First-principles data

Compound & Case & Method & Remark & Result \\
\hline
(110) NiF₂ & ligand transfer F* + AlCl(CH3)2 → Cl* + AlF(CH3)2, which hands Cl to a top Ni atom (originally bonded to 5 F), surface unit cell of 1.20 nm² & HSE06-D3(BJ)//r²SCAN+rVV10 & not checked against measurements & energy of the most stable bound state found, relative to the separated reactants -2.70 eV \\
ZnF₂(110) carrying one additional ZnF₂ formula unit & ligand transfer F* + Hhfac → hfac* + HF, which hands hfac to the added Zn atom (originally bonded to 5 F), surface unit cell of 1.65 nm² & ωB97M-V//r²SCAN+rVV10 & not checked against measurements & energy of the most stable bound state found, relative to the separated reactants -1.98 eV; ΔE (most strongly bound state found → separated products) 1.04 eV \\
fivefold-coordinated site on ScF₃(100) & ligand transfer F* + HI → I* + HF, which hands I to a top Sc atom (originally bonded to 5 F), surface unit cell of 1.62 nm² & HSE06-D3(BJ)//r²SCAN+rVV10 & not checked against measurements & energy of the most stable bound state found, relative to the separated reactants -1.37 eV; ΔE (most strongly bound state found → separated products) 1.27 eV \\
α-AlF3(01-12) at its sixfold site & ligand transfer F* + Zn(CH3)2 → CH3* + ZnF(CH3), which hands CH3 to a top Al atom (originally bonded to 6 F), 1.92 nm² cell & rev-vdW-DF2//r²SCAN+rVV10 & not checked against measurements & energy of the most stable bound state found, relative to the separated reactants -1.27 eV; ΔE (most strongly bound state found → separated products) 2.14 eV \\
HfF₄ in the amorphous phase & ligand transfer F* + BBr3 → Br* + BFBr2, which hands Br to a top Hf atom (originally bonded to 6 F), surface unit cell of 1.39 nm² & rev-vdW-DF2//r²SCAN+rVV10 & not checked against measurements; one site of one small amorphous model & energy of the most stable bound state found, relative to the separated reactants -0.76 eV; ΔE (most strongly bound state found → separated products) 0.32 eV \\
surface-fluorinated monoclinic HfO₂(-111) (F coverage: 18.3 atoms/nm²) & ligand transfer F* + AlCl(CH3)2 → CH3* + AlFCl(CH3), which hands CH3 to a top Hf atom (originally bonded to 5 F and 3 O), surface unit cell of 1.31 nm² & RPBE//r²SCAN+rVV10 & not checked against measurements; the starting site has a lower form; the surface is metastable, as it has a lower form & energy of the most stable bound state found, relative to the separated reactants -1.40 eV \\
fluorinated wurtzite ZnO(10-10) with 11.9 F/nm² & ligand transfer F* + MoO2Cl2 → Cl* + MoO2FCl, which hands Cl to a top Zn atom (originally bonded to 4 F and 1 O), surface unit cell of 1.34 nm² & ωB97M-V//r²SCAN+rVV10 & not checked against measurements; the surface is metastable, as it has a lower form & energy of the most stable bound state found, relative to the separated reactants -1.54 eV \\
GaF3(01-12) with one added GaF3 unit & ligand transfer F* + Hhfac → hfac* + HF, which hands hfac to the added Ga atom (originally bonded to 6 F), 2.01 nm² cell & r²SCAN+rVV10 & not checked against measurements & energy of the most stable bound state found, relative to the separated reactants -1.87 eV \\
fluorine-passivated β-Ga₂O₃(010) with 11.6 fluorine atoms per nm² & ligand transfer F* + SiHCl(CH3)2 → H* + SiFCl(CH3)2, which hands H to a top Ga atom (originally bonded to 3 F and 2 O), surface unit cell of 1.37 nm² & ωB97M-V//r²SCAN+rVV10 & not checked against measurements; the surface is metastable, as it has a lower form & energy of the most stable bound state found, relative to the separated reactants -1.72 eV; ΔE (most strongly bound state found → separated products) 1.15 eV \\
(111) CdF₂ & ligand transfer F* + TiCl4 → Cl* + TiFCl3, which hands Cl to a top Cd atom (originally bonded to 7 F), surface unit cell of 1.50 nm² & RPBE//r²SCAN+rVV10 & not checked against measurements & energy of the most stable bound state found, relative to the separated reactants -0.58 eV; ΔE (most strongly bound state found → separated products) -0.19 eV \\
fluorinated bixbyite In2O3(111), with 3.4 F per nm² & ligand transfer F* + Hacac → acac* + HF, which hands acac to a top In atom (originally bonded to 3 O and 3 F), 1.78 nm² cell & HSE06-D3(BJ)//r²SCAN+rVV10 & not checked against measurements & energy of the most stable bound state found, relative to the separated reactants -1.48 eV \\
β-ZrF4(100) & ligand transfer F* + Ga(CH3)3 → CH3* + GaF(CH3)2, which hands CH3 to a top Zr atom (originally bonded to 6 F), 1.54 nm² cell & RPBE//r²SCAN+rVV10 & not checked against measurements & energy of the most stable bound state found, relative to the separated reactants 0.36 eV; ΔE (most strongly bound state found → separated products) 0.80 eV \\
fluorinated α-Al2O3(0001), with 10.2 F per nm² & ligand transfer F* + GeCl4 → Cl* + GeFCl3, which hands Cl to a top Al atom (originally bonded to 2 O and 2 F), 1.37 nm² cell & HSE06-D3(BJ)//r²SCAN+rVV10 & not checked against measurements; the starting site has a lower form & energy of the most stable bound state found, relative to the separated reactants -0.64 eV; ΔE (most strongly bound state found → separated products) 0.90 eV \\